Formula	Space group	System	Theory	Remark	Result
MgIn2SnO6	No. 146	electrons in the conduction band	r²SCAN with spin–orbit coupling	-	Seebeck coefficient at 900 K (doping 1e+18 per cm³) -460 μV/K; Seebeck coefficient at 900 K (doping 1e+19 per cm³) -266 μV/K; Seebeck coefficient at 900 K (doping 1e+20 per cm³) -103 μV/K
LaAuSn	No. 186	p-type carriers	r²SCAN with spin–orbit coupling	The undoped crystal's own electrons and holes change the coefficient by 10 μV/K or more up to 10²⁰ per cm³ at 300 K, up to 10²⁰ at 600 K and up to 10²⁰ at 900 K, and the second set's often at heavier doping and lower temperature too. Those values, of which some even have their sign reversed, hang on the overlap, and on giving electrons and holes the same relaxation time. r2SCAN can close a real gap	Seebeck coefficient at 900 K (doping 1e+18 per cm³) 5 μV/K; Seebeck coefficient at 900 K (doping 1e+19 per cm³) 7 μV/K; Seebeck coefficient at 900 K (doping 1e+20 per cm³) 24 μV/K; Seebeck coefficient at 900 K (doping 1e+21 per cm³) 65 μV/K
LiLaO2	No. 14	p-type carriers	r²SCAN with spin–orbit coupling	-	Seebeck coefficient at 900 K (doping 1e+18 per cm³) 799 μV/K; Seebeck coefficient at 900 K (doping 1e+19 per cm³) 601 μV/K; Seebeck coefficient at 900 K (doping 1e+20 per cm³) 403 μV/K; Seebeck coefficient at 900 K (doping 1e+21 per cm³) 212 μV/K
BaAgAuSe2	No. 67	electrons in the conduction band	r²SCAN with spin–orbit coupling	The undoped crystal's own electrons and holes change the coefficient by 10 μV/K or more up to 10¹⁸ per cm³ at 900 K, and the second set's often at heavier doping and lower temperature too. Those values hang on the gap, and on giving electrons and holes the same relaxation time. r2SCAN usually makes a gap too narrow. HSE06 gives these bands a gap of 1.26 eV	Seebeck coefficient at 900 K (doping 1e+18 per cm³) -546 μV/K; Seebeck coefficient at 900 K (doping 1e+19 per cm³) -472 μV/K; Seebeck coefficient at 900 K (doping 1e+20 per cm³) -281 μV/K; Seebeck coefficient at 900 K (doping 1e+21 per cm³) -116 μV/K
C10H8AgClN2	No. 15	electrons in the conduction band	HSE06 with spin–orbit coupling	The electrons are so heavy that they may hop rather than move in bands, which the calculation assumes	Seebeck coefficient at 900 K (doping 1e+18 per cm³) -794 μV/K; Seebeck coefficient at 900 K (doping 1e+19 per cm³) -596 μV/K; Seebeck coefficient at 900 K (doping 1e+20 per cm³) -397 μV/K; Seebeck coefficient at 900 K (doping 1e+21 per cm³) -193 μV/K
Ba2Ti4O9F2	No. 12	electrons in the conduction band	r²SCAN with spin–orbit coupling	-	Seebeck coefficient at 900 K (doping 1e+18 per cm³) -760 μV/K; Seebeck coefficient at 900 K (doping 1e+19 per cm³) -562 μV/K; Seebeck coefficient at 900 K (doping 1e+20 per cm³) -363 μV/K; Seebeck coefficient at 900 K (doping 1e+21 per cm³) -162 μV/K
BaSnO2	No. 14	p-type carriers	HSE06 with spin–orbit coupling	-	Seebeck coefficient at 900 K (doping 1e+18 per cm³) 669 μV/K; Seebeck coefficient at 900 K (doping 1e+19 per cm³) 471 μV/K; Seebeck coefficient at 900 K (doping 1e+20 per cm³) 276 μV/K; Seebeck coefficient at 900 K (doping 1e+21 per cm³) 102 μV/K
Ba2(NO3)(OH)3	No. 189	p-type carriers	HSE06 with spin–orbit coupling	-	Seebeck coefficient at 900 K (doping 1e+18 per cm³) 816 μV/K; Seebeck coefficient at 900 K (doping 1e+19 per cm³) 618 μV/K; Seebeck coefficient at 900 K (doping 1e+20 per cm³) 422 μV/K; Seebeck coefficient at 900 K (doping 1e+21 per cm³) 237 μV/K
BiMgO2F	No. 99	p-type carriers	HSE06 with spin–orbit coupling	-	Seebeck coefficient at 900 K (doping 1e+18 per cm³) 842 μV/K; Seebeck coefficient at 900 K (doping 1e+19 per cm³) 644 μV/K; Seebeck coefficient at 900 K (doping 1e+20 per cm³) 446 μV/K; Seebeck coefficient at 900 K (doping 1e+21 per cm³) 250 μV/K
TlVO2(SO4)·3H2O	No. 4	p-type carriers	HSE06 with spin–orbit coupling	The holes are so heavy that they may hop rather than move in bands, which the calculation assumes	Seebeck coefficient at 900 K (doping 1e+18 per cm³) 806 μV/K; Seebeck coefficient at 900 K (doping 1e+19 per cm³) 608 μV/K; Seebeck coefficient at 900 K (doping 1e+20 per cm³) 409 μV/K; Seebeck coefficient at 900 K (doping 1e+21 per cm³) 204 μV/K
InNbB2O6	No. 31	electrons in the conduction band	HSE06 with spin–orbit coupling	-	Seebeck coefficient at 900 K (doping 1e+18 per cm³) -685 μV/K; Seebeck coefficient at 900 K (doping 1e+19 per cm³) -488 μV/K; Seebeck coefficient at 900 K (doping 1e+20 per cm³) -299 μV/K; Seebeck coefficient at 900 K (doping 1e+21 per cm³) -149 μV/K
Cu2CdSiSe4	No. 31	p-type carriers	r²SCAN with spin–orbit coupling	The undoped crystal's own electrons and holes change the coefficient by 10 μV/K or more up to 10¹⁸ per cm³ at 900 K, and the second set's often at heavier doping and lower temperature too. Those values hang on the gap, and on giving electrons and holes the same relaxation time. r2SCAN usually makes a gap too narrow. HSE06 gives these bands a gap of 1.53 eV	Seebeck coefficient at 900 K (doping 1e+18 per cm³) 220 μV/K; Seebeck coefficient at 900 K (doping 1e+19 per cm³) 511 μV/K; Seebeck coefficient at 900 K (doping 1e+20 per cm³) 328 μV/K; Seebeck coefficient at 900 K (doping 1e+21 per cm³) 164 μV/K
Rb2PdC2	No. 164	electrons in the conduction band	r²SCAN with spin–orbit coupling	-	Seebeck coefficient at 900 K (doping 1e+18 per cm³) -660 μV/K; Seebeck coefficient at 900 K (doping 1e+19 per cm³) -462 μV/K; Seebeck coefficient at 900 K (doping 1e+20 per cm³) -268 μV/K; Seebeck coefficient at 900 K (doping 1e+21 per cm³) -98 μV/K
Ba2Ti6O11N2	Cm	electrons	r²SCAN with spin–orbit coupling	-	Seebeck coefficient at 900 K (doping 1e+18 per cm³) -781 μV/K; Seebeck coefficient at 900 K (doping 1e+19 per cm³) -583 μV/K; Seebeck coefficient at 900 K (doping 1e+20 per cm³) -385 μV/K; Seebeck coefficient at 900 K (doping 1e+21 per cm³) -193 μV/K
Ba2PdTiO6	Fm-3m	electrons	HSE06 with spin–orbit coupling	-	Seebeck coefficient at 900 K (doping 1e+18 per cm³) -713 μV/K; Seebeck coefficient at 900 K (doping 1e+19 per cm³) -515 μV/K; Seebeck coefficient at 900 K (doping 1e+20 per cm³) -317 μV/K; Seebeck coefficient at 900 K (doping 1e+21 per cm³) -124 μV/K
Ba3MoO6	No. 12	p-type carriers	HSE06 with spin–orbit coupling	-	Seebeck coefficient at 900 K (doping 1e+18 per cm³) 769 μV/K; Seebeck coefficient at 900 K (doping 1e+19 per cm³) 571 μV/K; Seebeck coefficient at 900 K (doping 1e+20 per cm³) 375 μV/K; Seebeck coefficient at 900 K (doping 1e+21 per cm³) 197 μV/K